DFT results

* complex of one oxygen vacancy and 2 fluorine atoms near the interface of amorphous SiO2 with the β-Ga2O3(-201) substrate, 1.0 Å on the β-Ga2O3 side of interface 1: HISS (remark: one site in one model; shallow levels aren't counted) equilibrium charge state for EF at EV of β-Ga2O3 1 e, thermodynamically stable charge state with Fermi level at the conduction band edge of β-Ga2O3 0.00 e